First-principles data

barium tin sulfide BaSn7S8 (No. 8); DFT-HSE06; calculated band gap: 1.33 eV
orthorhombic ZnSnN2 (Pna21); DFT-r2SCAN; density: 6.53 g/cm³; energy above competing phases: -69 meV/atom; cohesive energy: 3.64 eV/atom
strontium lanthanum carbide Sr4La5C18 (No. 15); DFT-r2SCAN; density: 4.32 g/cm³; cohesive energy: 6.28 eV/atom; states at Fermi level: 0.26 per eV per atom
AgCuCdSiSe4 (I-4), (110) surface; DFT-r2SCAN; surface energy: 0.49 J/m2